Computed values

At the hybrid DFT (HSE06) level, Ge on Zn's site in zinc-blende ZnSe (F-43m) (in its lowest form at each charge) (remark: not checked against measurements) shows an isotropic principal value of the elastic dipole (positive if it expands the crystal) (charge +2, Fermi level at the valence band top) of 4.5 eV. At the DD-r2SCAN level, Ge on B's site in cubic BAs (F-43m) (in its lowest form at each charge) (remark: not checked against measurements) shows an isotropic principal value of the elastic dipole (positive if it expands the crystal) (charge 0) of 14.1 eV. At the hybrid DFT (HSE06) level, Ni on Ga's site in zinc-blende GaP (F-43m) (in its lowest form at each charge) (remark: the spin is unsure; not checked against measurements) shows an isotropic principal value of the elastic dipole (positive if it expands the crystal) (charge 0) of -3.2 eV. According to DFT (r2SCAN), Crᵢ in zinc-blende ZnS (#216) (in the lowest form on its migration path) (remark: not checked against measurements) has an isotropic principal value of the elastic dipole (positive if it expands the crystal) (charge +1, Fermi level at the valence band top) of 8.2 eV. According to hybrid DFT (HSE06), Ge_Zn in ZnTe (zinc telluride) (in its lowest form at each charge) (remark: not checked against measurements) has an isotropic principal value of the elastic dipole (positive if it expands the crystal) (charge +2, Fermi level at the valence band top) of 4.4 eV. According to DFT (PBEsol), W_Fe in bcc iron (remark: the same calculation in RPBE missed its lab check) has an isotropic principal value of the elastic dipole (positive if it expands the crystal) of 8.5 eV. According to DFT (r2SCAN), P_Ta in rock-salt tantalum carbide (#225) (remark: not checked against measurements) has an isotropic principal value of the elastic dipole (positive if it expands the crystal) of -6.4 eV. At the hybrid DFT (HSE06) level, Bi_Ge in Ge (germanium) (in its lowest form at each charge) shows an isotropic principal value of the elastic dipole (positive if it expands the crystal) (charge +1, Fermi level at the valence band top) of 7.7 eV. At the DFT (PBEsol) level, Caᵢ in AlAs (aluminum arsenide) (in the lowest form on its migration path) (remark: not checked against measurements) shows an isotropic principal value of the elastic dipole (positive if it expands the crystal) (charge +2, Fermi level at the valence band top) of 9.9 eV.